3R-NbS2 (R3m) (-1% biaxial strain in the (0001) plane) was studied in rVV10, where its average DOS within approximately ±0.2 eV of the Fermi level equals 0.951 states/eV per atom, its mean Fermi speed equals 2.149 10⁵ m/s, its E_strain equals 2.787 meV atom⁻¹ and its average in-plane stress (tensile positive) equals -2.348 GPa.

Within PET-OMat-S (machine-learned potential), BeHg3S2Te2 (R3m) (on the lattice of BeCd3S2Te2) is found to have a lowest zone-center optical phonon frequency (negative if imaginary) of 12.11 cm-1.

Li4ZrS4 (I-42m) was studied in DFT (PBEsol), where its formation enthalpy equals -1.34 eV atom⁻¹.

InSi₂ (R3̄m) was studied in r2SCAN meta-GGA, where its phonon-limited basal-plane resistivity at 300 K equals 31.29 uOhm cm, its phonon-limited electrical resistivity ρc at 300 K equals 13.95 uOhm cm, its total EPC strength λ equals 1.008 and its electronic MFP λe (T = 300 K) equals 6.783 nm.

Within DFT-LDA, InGaZnO₄ (R3m) is found to have a theoretical energy gap of 1.23 eV. In the lab, InGaZnO4 (R-3m) shows a band gap of 3.5 eV (single crystal).

InGa₃AlN₅ (R3m) was studied in DFT (PBEsol), where its formation enthalpy equals -0.58 eV atom⁻¹.

MgYPt2Si2 (P-3m1) was studied in DFT (PBEsol), where its theoretical energy gap equals 0.00 eV.

Within AK13, SbPO₅ (P4/nmm) is found to have a theoretical energy gap of 2.30 eV.

Na₂BaSrSb₂ (P4̄m2) was studied in SCAN+rVV10, where its formation enthalpy equals -0.88 eV atom⁻¹.

Within r2SCAN+D3(BJ), TiMoS₃Se (P3m1) (+1.5% uniaxial strain parallel to [112̄0]) is found to have a mean lateral strain ε_lat of -0.346 %.

In₂Te (Cmcm) ((100) in-plane biaxial strain of -1%) was studied in HISS+SOC, where its volume per atom equals 30.2 Å³/atom.

Within r2SCAN meta-GGA, NiMn (R-3m) is found to have a net spin moment of 2.07 Bohr magnetons per atom.